Computed values

WNbS3Se in P3m1 | rev-vdW-DF2 (remark: doubtful: the average over energy may be far from the value at the Fermi level itself, and can even change the other way) | D(E) averaged from about 0.2 eV below to about 0.2 eV above EF 0.454 states/eV per atom
MgAg2C2O6 in R-3 | PBEsol | wavenumber of the lowest-lying optical phonon at the Brillouin zone centre (negative if imaginary) 67.88 cm⁻¹ | mean electronic dielectric constant ε∞ 3.733 | directionally averaged long-wavelength refractive index 1.932
Ti2AgNaRb2O6 in C2, strained +6.75% in shear between [001] and [010] | HSE03 | calculated energy band gap 3.74 eV
ZnMg2O3 in P3m1, ordering with P3m1 symmetry, 33% of pairs unlike | PBEsol | relative energy taking the P3m1 atomic ordering with 17% unlike-species pairs as zero -2.810 meV atom⁻¹
Zn2VSc in P4/mmm, ferromagnetic (110) planes stacked antiferromagnetically | PBEsol | calculated energy band gap 0.00 eV
Zn6S2Se3Te in Cm, -3.6% strain applied along the [010] axis | Stillinger-Weber (force field) | atomic volume 22.5 Å³/atom
MoSeTe, isolated sheet, both in-plane lattice constants changed by -0.75% | CHGNet 0.3.0 (machine-learned potential) | E_strain 0.886 meV atom⁻¹ | avg. in-plane σ2D (tension > 0) -0.451 N/m
BiNbLi2O6 in R-3, -1.5% strain applied along the [0001] axis | PBE | me* 0.66 m₀
NbTe2, sheet, on the lattice of VTe2 | WC (remark: doubtful) | D(E) averaged from about 0.2 eV below to about 0.2 eV above EF 0.805 states/eV per atom
Mo4InSe8 in F-43m | MACE-MPA-0 (machine-learned potential) | compression modulus 75 GPa
HfGaN2F in P-6m2 | PBEsol | hole effective mass mh* harmonically averaged over directions 0.262 m₀
SnBi2MgO6 in Cm, under 2.5 GPa | HSE06 (remark: doubtful: the step to a band edge, which was taken from another method's bands, may not hold here) | calculated minimum vertical band gap 4.321 eV